{"compound": "orthorhombic KNaY2F8", "space_group": "Pmmm", "method": "r2SCAN shifted to the HSE06 gap", "direct absorption onset at α = 1 μm⁻¹ [eV]": 9.60, "computed E_onset − Eg [eV]": 0.65, "direct absorption onset at α = 10 μm⁻¹ [eV]": 10.07, "linear absorption coefficient (direct transitions, 589 nm) [per μm]": 0.00, "ideal solar conversion efficiency of a 0.5 micron thick PV cell without phonon-assisted absorption [%]": 0.0}
{"compound": "Tl2Ag2CdF6", "space_group": "C2/m", "method": "r2SCAN shifted to the HSE06 gap", "direct absorption onset at α = 1 μm⁻¹ [eV]": 3.93, "computed E_onset − Eg [eV]": 0.15, "direct absorption onset at α = 10 μm⁻¹ [eV]": 4.33, "linear absorption coefficient (direct transitions, 589 nm) [per μm]": 0.00, "ideal solar conversion efficiency of a 0.5 micron thick PV cell without phonon-assisted absorption [%]": 0.1}